r2SCAN meta-GGA gives Ba2Pd2Al3 (C2/m) a plasma frequency of 3.60 eV, a rms Fermi velocity of 4.61 ×10⁵ m/s, a resistivity times mean free path of 19.4 ×10⁻¹⁶ Ω m², a lowest plasma frequency of 2.61 eV, a highest plasma frequency of 4.62 eV and a resistivity times mean free path along best axis of 13.4 ×10⁻¹⁶ Ω m².

r2SCAN meta-GGA gives HoNi2Ge2 (I4/mmm) a plasma frequency of 4.97 eV, a rms Fermi velocity of 4.97 ×10⁵ m/s, a resistivity times mean free path of 11.0 ×10⁻¹⁶ Ω m², a lowest plasma frequency of 4.46 eV, a highest plasma frequency of 5.85 eV and a resistivity times mean free path along best axis of 8.93 ×10⁻¹⁶ Ω m².

r2SCAN meta-GGA gives La2CuGa3 (Fmmm) a plasma frequency of 2.82 eV, a rms Fermi velocity of 3.00 ×10⁵ m/s, a resistivity times mean free path of 22.1 ×10⁻¹⁶ Ω m², a lowest plasma frequency of 2.75 eV, a highest plasma frequency of 2.88 eV and a resistivity times mean free path along best axis of 18.1 ×10⁻¹⁶ Ω m².

r2SCAN+rVV10 predicts that SiSe (C2) has a plasma frequency of 0.49 eV, a rms Fermi velocity of 2.85 ×10⁵ m/s, a resistivity times mean free path of 618 ×10⁻¹⁶ Ω m², a lowest plasma frequency of 0.27 eV, a highest plasma frequency of 0.59 eV and a resistivity times mean free path along best axis of 425 ×10⁻¹⁶ Ω m².

r2SCAN meta-GGA gives Ba2CdRuO6 (C2/m) a plasma frequency of 1.10 eV, a rms Fermi velocity of 0.86 ×10⁵ m/s, a resistivity times mean free path of 40.0 ×10⁻¹⁶ Ω m², a lowest plasma frequency of 1.07 eV, a highest plasma frequency of 1.12 eV and a resistivity times mean free path along best axis of 39.3 ×10⁻¹⁶ Ω m².

r2SCAN meta-GGA gives Pd7Te (Fm-3m) a plasma frequency of 2.69 eV, a rms Fermi velocity of 1.77 ×10⁵ m/s and a resistivity times mean free path of 13.7 ×10⁻¹⁶ Ω m².

r2SCAN meta-GGA gives SrAg3Au8 (R3m) a plasma frequency of 4.77 eV, a rms Fermi velocity of 8.15 ×10⁵ m/s, a resistivity times mean free path of 18.4 ×10⁻¹⁶ Ω m², a lowest plasma frequency of 4.35 eV, a highest plasma frequency of 4.96 eV and a resistivity times mean free path along best axis of 17.3 ×10⁻¹⁶ Ω m².

r2SCAN meta-GGA gives RuRh (P-6m2) a plasma frequency of 7.73 eV, a rms Fermi velocity of 5.46 ×10⁵ m/s, a resistivity times mean free path of 4.86 ×10⁻¹⁶ Ω m², a lowest plasma frequency of 7.16 eV, a highest plasma frequency of 8.00 eV and a resistivity times mean free path along best axis of 4.70 ×10⁻¹⁶ Ω m².